DFT results

When Ca2HfO4 (Pbam) is calculated with r2SCAN+rVV10, the volumetric mass density is 5.91 g cm⁻³, the energy above the lowest-energy combination of other phases is 4 meV/atom and the energy of cohesion is 6.81 eV per atom. We ran HSE on Fe11Ti5O24 (P1) and found that its volumetric mass density is 4.98 g cm⁻³ and its energy above the lowest-energy combination of other phases is 32 meV/atom. We ran r2SCAN+rVV10 on ordered SnSe0.5S0.5 (Pmn21) and found that its volumetric mass density is 5.59 g cm⁻³, its energy above the lowest-energy combination of other phases is 5 meV/atom and its energy of cohesion is 3.67 eV per atom. We ran r²SCAN on Pr15YI16O80 (C2) and found that its volumetric mass density is 5.51 g cm⁻³ and its energy above the lowest-energy combination of other phases is 59 meV/atom. When Mg2Pd21P6 (Fm-3m) is calculated with r²SCAN, the volumetric mass density is 9.48 g cm⁻³, the energy above the lowest-energy combination of other phases is 2 meV/atom, the energy of cohesion is 4.35 eV per atom and the density of states at the Fermi level is 0.28 per eV per atom. We ran r²SCAN on DyMgAg (P-62m) and found that its volumetric mass density is 7.03 g cm⁻³, its energy above the lowest-energy combination of other phases is -21 meV/atom and its density of states at the Fermi level is 0.75 per eV per atom. When ScGa (Cmcm) is calculated with r²SCAN, the volumetric mass density is 4.78 g cm⁻³, the energy above the lowest-energy combination of other phases is -35 meV/atom, the energy of cohesion is 4.12 eV per atom and the density of states at the Fermi level is 0.65 per eV per atom. When PaSc3 (P63/mmc) (no spin) is calculated with r²SCAN, the volumetric mass density is 6.14 g cm⁻³, the energy of cohesion is 4.41 eV per atom and the density of states at the Fermi level is 1.401 per eV per atom. When Y2Al3 (Fdd2) is calculated with r²SCAN, the volumetric mass density is 3.81 g cm⁻³, the energy above the lowest-energy combination of other phases is 44 meV/atom, the energy of cohesion is 4.30 eV per atom and the density of states at the Fermi level is 0.72 per eV per atom. We ran r2SCAN+rVV10 on AgHg2BSe4 (I-42m) and found that its volumetric mass density is 7.30 g cm⁻³, its energy above the lowest-energy combination of other phases is 40 meV/atom and its energy of cohesion is 2.89 eV per atom. When GeSiSe3 (P21/c) is calculated with optB86b-vdW, the volumetric mass density is 4.42 g cm⁻³ and the energy above the lowest-energy combination of other phases is 25 meV/atom. When Y16CuRu15O48 (P-1) is calculated with r²SCAN, the volumetric mass density is 6.85 g cm⁻³, the energy above the lowest-energy combination of other phases is 77 meV/atom, the energy of cohesion is 6.20 eV per atom and the density of states at the Fermi level is 0.22 per eV per atom. We ran r2SCAN+U+rVV10 on delafossite CuFeO2 (R-3m) and found that its volumetric mass density is 5.54 g cm⁻³ and its energy above the lowest-energy combination of other phases is 10 meV/atom. In the lab, CuFeO2 (R-3m) shows a density of 5.41 g/cm³ (delafossite, natural mineral). We ran r2SCAN+rVV10 on InTe3 (Cmcm) and found that its volumetric mass density is 6.70 g cm⁻³, its energy above the lowest-energy combination of other phases is 80 meV/atom, its energy of cohesion is 2.71 eV per atom and its density of states at the Fermi level is 0.35 per eV per atom. When Ho5SiS4 (I4/m) is calculated with r²SCAN, the volumetric mass density is 7.62 g cm⁻³, the energy above the lowest-energy combination of other phases is -1 meV/atom and the density of states at the Fermi level is 0.32 per eV per atom. We ran r²SCAN on Cu31Si4Cl (Pmm2) (no spin) and found that its volumetric mass density is 8.28 g cm⁻³, its energy of cohesion is 3.88 eV per atom and its density of states at the Fermi level is 0.293 per eV per atom.